Calculated properties

the reaction Ni(iPr-amd)2(g) + AlI3(g) + 1/2 H2(g) → NiAl(s) + 2 CH3CH(CH3)NC(CH3)NC(CH3)CH3(g) + 3 HI(g), iPr-amd: N,N'-diisopropylacetamidinate / RPBE//rev-vdW-DF2 (remark: this method missed its lab check, putting depositions too far uphill) / electronic reaction energy: 1.49 eV / reaction free energy with each gas at 1 bar (200 °C): -0.92 eV / reaction free energy with each gas at 1 bar (300 °C): -1.34 eV / reaction free energy with each gas at 1 bar (400 °C): -1.76 eV